DFT results

[PBEsol] Si(100)-(2×1) with 0.5 ML OH and 0.5 ML H (one of each on every dimer, OH all on one side of the row), band of the Si-O stretch of OH bonded to Si (one mode per cell) at the reacting site before the step O-H* + SiMe3(NMe2) → O-SiMe3* + HNMe2, simulation cell of 1.2 nm² (remark: not checked against measurements; rough, from few k-points): I_IR per cell (in-plane, x + y) = 89 km/mol